crystal	symmetry	system	method	remark	Seebeck coefficient at 300 K (doping 1e+18 per cm³) [μV/K]	Seebeck coefficient at 300 K (doping 1e+19 per cm³) [μV/K]	Seebeck coefficient at 300 K (doping 1e+20 per cm³) [μV/K]	Seebeck coefficient at 300 K (doping 1e+21 per cm³) [μV/K]
WMo3Te2Se6	P3m1	electrons	r²SCAN + SOC	The undoped crystal's own electrons and holes change the coefficient by 10 μV/K or more up to 10¹⁸ per cm³ at 600 K and up to 10¹⁹ at 900 K, and the second set's often at heavier doping and lower temperature too. Those values hang on the gap, and on giving electrons and holes the same relaxation time. r2SCAN usually makes a gap too narrow. HSE06 gives these bands a gap of 0.83 eV	-541	-344	-155	-58